Calculated properties

Within r2SCAN, Tl2P2S6 (Immm) is found to have a m_e*[001] of 0.76 m_0, an electron effective mass m_e* along the a direction of 0.79 m_0 and a conduction-band effective mass along b of 4.5 m_0.